## non-crystalline Ga-Zn oxide of metal composition Ga:Zn = 5:1, Ga atom (bonded to 4 O; 3.56 Å from the defect) at interstitial H (charge -1; as a hydroxyl; nearest metals Ga at 2.4 Å, Ga at 2.6 Å, Ga at 2.7 Å, Zn at 3.0 Å and Ga at 3.2 Å)
HSE06 on r2SCAN geometries results
remark: such values missed their lab check; a learned potential made the glass; metals trap two of the electrons; the sign means little, as η is near 1
quadrupole coupling C_Q of ⁷¹Ga: -7.3 MHz

## amorphous Ga2O3, Ga atom (bonded to 4 O; to 5 O without the defect; 3.62 Å from the defect) at interstitial H (charge -1; as H on metal; nearest metals Ga at 1.6 Å, Ga at 1.8 Å, Ga at 3.3 Å, Ga at 3.3 Å and Ga at 3.4 Å)
LAK on r2SCAN geometries results
remark: such values missed their lab check; a learned potential made the glass; usually not the lowest form at this charge
quadrupole coupling C_Q of ⁷¹Ga: -24.4 MHz